Q: What does r2SCAN+rVV10 give for the etch step (*O)SiF3 + HF(g) → *OH + SiF4(g) (HF breaking the last Si-O back bond; once the site has reacted with 2 HF) on α-cristobalite SiO2(101) with a surface fluorine density of 4.9 nm⁻² (periodic slab with a lateral area of 1.63 nm²)?
A: The length of the newly formed O–H bond in the product is 0.97 Å.